Calculated properties

We ran r²SCAN+rVV10 on the band of the Si-O stretch of OH bonded to Si (mixed with the motion of the slab's own bonds; bend of CH bonded to two C and Ir; one mode per cell) at the reacting site after the step O-H* + Ir(MeCp)(chd) → O-Ir(chd)* + MeCpH (chd = 1,3-cyclohexadiene) on α-cristobalite SiO2(101) with 4.9 single silanols per nm² (1.6 nm² cell) (remark: such values missed their lab check in r2SCAN+rVV10; the product may have lower forms) and found that its ν̃_harm is 975 cm^-1.